{"formula": "pristine Ta-terminated θ-TaN (0001) surface", "case": "ordered monolayer of the phosphonic acid C12H27O3P (R-PO(OH)2 → RPO3H* + ½ H2, R = dodecyl)", "xc": "r2SCAN+rVV10 on rev-vdW-DF2 geometries", "remark": "not checked against measurements; the uncoated surface has a lower, rebuilt form; a small difference, which magnifies errors; at one density or more, a head's P has sunk onto the metal, so it's no plain phosphonate; at one density or more, a packing with broken molecules is lower, so the layer may not last; at one density or more, a proton has passed between the heads, so the equation gives their average form", "ΔE per added molecule (3.84 → 4.48 molecules/nm², ΔE < 0 favorable) [eV]": -3.8}
{"formula": "(111) face of bare rhodium", "case": "ordered monolayer of the carboxylic acid C7HF5O2 (R-COOH → RCOO* + ½ H2, R = pentafluorophenyl)", "xc": "rev-vdW-DF2", "remark": "not checked against measurements; a small difference, which magnifies errors", "ΔE per added molecule (2.68 → 3.22 molecules/nm², ΔE < 0 favorable) [eV]": -1.8, "ΔE per added molecule (3.22 → 4.02 molecules/nm², ΔE < 0 favorable) [eV]": -1.9}
{"formula": "clean (110) facet of RuO2", "case": "ordered monolayer of the phosphonic acid C4H11O3P (R-PO(OH)2 → RPO3H* + H*, R = butyl, H* on a surface anion)", "xc": "BEEF-vdW on rev-vdW-DF2 geometries", "remark": "not checked against measurements; r2SCAN+rVV10's magnetism here may be an artefact; a small difference, which magnifies errors; at one density or more, a proton has passed between the heads, so the equation gives their average form; at one density or more, without spin, though the layer may be magnetic", "ΔE per added molecule (2.55 → 3.40 molecules/nm², ΔE < 0 favorable) [eV]": -1.1}
{"formula": "bare Ti(0001)", "case": "ordered monolayer of the amine C6H7N (R-NH2 → RNH2*, R = phenyl)", "xc": "rev-vdW-DF2", "remark": "not checked against measurements; r2SCAN+rVV10's magnetism here may be an artefact; a small difference, which magnifies errors; at one density or more, not every molecule is bonded to the surface; at one density or more, a ring has leant over, and binds through its carbons; at one density or more, without spin, though the layer may be magnetic", "ΔE per added molecule (3.37 → 3.85 molecules/nm², ΔE < 0 favorable) [eV]": 3.1, "ΔE per added molecule (3.85 → 4.49 molecules/nm², ΔE < 0 favorable) [eV]": -0.6}